Computed values

## hexagonal LaCu2Ga3 in P6/mmm, +1.6% (10-10) biaxial strain
GGA-PBEsol results
density of states N(E) averaged over approximately E_F ± 0.2 eV: 0.306 states/eV per atom
E_strain: 4.722 meV/atom
mean in-plane stress (negative in compression): 2.757 GPa